Calculated properties

r²SCAN + dilute-defect thermodynamics with r²SCAN vibrations predicts that the Si vacancy (V_Si) in nickel monosilicide in Pnma (remark: this method missed its lab check on diffusion in compounds) has a log₁₀ of the thermal-equilibrium defect concentration per lattice site at 400 °C at exact stoichiometry of -10.9, a log10 of the equilibrium defect concentration per lattice site at 400 °C with 0.2 at.% excess Ni of -5.5 and a log10 of the equilibrium defect concentration per lattice site at 400 °C with 0.2 at.% excess Si of -17.1.

RPBE + dilute-defect thermodynamics with r²SCAN vibrations predicts that Si vacancy in Zr2Si in I4/mcm (remark: the same calculation in r2SCAN missed its lab check on diffusion in compounds) has a log₁₀ of the thermal-equilibrium defect concentration per lattice site at 400 °C at exact stoichiometry of -16.4, a log10 of the equilibrium defect concentration per lattice site at 400 °C with 0.2 at.% excess Si of -25.7 and a log10 of the equilibrium defect concentration per lattice site at 400 °C with 0.2 at.% excess Zr of -4.0.

PBEsol + dilute-defect thermodynamics with r²SCAN vibrations gives a Pd self-interstitial (Pd_i) in Pd2Al3 in P-3m1 (lowest-energy non-dumbbell interstitial found, in an open site) (remark: not checked against measurements) a log₁₀ of the thermal-equilibrium defect concentration per lattice site at 400 °C at exact stoichiometry of -3.0, a log10 of the equilibrium defect concentration per lattice site at 400 °C with 0.2 at.% excess Al of -3.6 and a log10 of the equilibrium defect concentration per lattice site at 400 °C with 0.2 at.% excess Pd of -2.4.

r²SCAN + dilute-defect thermodynamics with r²SCAN vibrations predicts that antisite Si on the W sublattice (Si_W) in pentatungsten trisilicide in I4/mcm (Wyckoff position of multiplicity 16, site symmetry m..) (remark: not checked against measurements) has a log₁₀ of the thermal-equilibrium defect concentration per lattice site at 400 °C at exact stoichiometry of -15.4, a log10 of the equilibrium defect concentration per lattice site at 400 °C with 0.2 at.% excess Si of -9.3 and a log10 of the equilibrium defect concentration per lattice site at 400 °C with 0.2 at.% excess W of -17.7.

r²SCAN + dilute-defect thermodynamics with r²SCAN vibrations gives zirconium antisite on the aluminum site paired with aluminum interstitial in Zr4Al3 in P6/mmm (lowest-energy configuration found) (remark: not checked against measurements; uses lower magnetic states in which it wasn't relaxed) a log₁₀ of the thermal-equilibrium defect concentration per lattice site at 400 °C at exact stoichiometry of -33.5, a log10 of the equilibrium defect concentration per lattice site at 400 °C with 0.2 at.% excess Al of -37.0 and a log10 of the equilibrium defect concentration per lattice site at 400 °C with 0.2 at.% excess Zr of -29.9.

r²SCAN + dilute-defect thermodynamics with r²SCAN vibrations gives antisite Y on the Si sublattice (Y_Si) in yttrium monosilicide in Cmcm (remark: not checked against measurements; uses lower magnetic states in which it wasn't relaxed) a log₁₀ of the thermal-equilibrium defect concentration per lattice site at 400 °C at exact stoichiometry of -33.7, a log10 of the equilibrium defect concentration per lattice site at 400 °C with 0.2 at.% excess Si of -49.6 and a log10 of the equilibrium defect concentration per lattice site at 400 °C with 0.2 at.% excess Y of -8.6.

PBEsol + dilute-defect thermodynamics with r²SCAN vibrations gives a Si self-interstitial (Si_i) in cobalt disilicide in Fm-3m (lowest-energy non-dumbbell interstitial found, in an open site) (remark: not checked against measurements; the vibrations may not be converged with the k-points) a log₁₀ of the thermal-equilibrium defect concentration per lattice site at 400 °C at exact stoichiometry of -18.7, a log10 of the equilibrium defect concentration per lattice site at 400 °C with 0.2 at.% excess Co of -20.5 and a log10 of the equilibrium defect concentration per lattice site at 400 °C with 0.2 at.% excess Si of -17.4.

RPBE + dilute-defect thermodynamics with r²SCAN vibrations predicts that the Mo vacancy (V_Mo) in Mo3Al in Pm-3n (remark: the same calculation in r2SCAN missed its lab check on diffusion in compounds) has a log₁₀ of the thermal-equilibrium defect concentration per lattice site at 400 °C at exact stoichiometry of -20.5, a log10 of the equilibrium defect concentration per lattice site at 400 °C with 0.2 at.% excess Al of -19.1 and a log10 of the equilibrium defect concentration per lattice site at 400 °C with 0.2 at.% excess Mo of -22.0.